ferroelectric LiTaO3, Re on the Ta site (Re_Ta), atoms exchanged with reservoirs of the pure elements; hybrid DFT (HSE06) (remark: a hybrid suits this metal reservoir poorly; not checked against measurements); defect formation energy of the -2 charge state for E_F at the valence band edge 14.43 eV
V_Si near the Si2N2O/Si(001) interface, 2.1 Å into the Si from interface 2, at a site bonded to 4 Si; hybrid DFT (HSE06) (remark: one site in one model; this method missed its lab check); trap energy E_T − E_V for the +1/0 transition, referenced to the Si valence band 0.18 eV; (+1/0) charge transition level below the CBM of Si 0.95 eV; E_t − E_v (+1/0), a-Si2N2O 1.96 eV; thermodynamic transition level (+1/0), energy below the conduction band minimum of amorphous Si2N2O 3.04 eV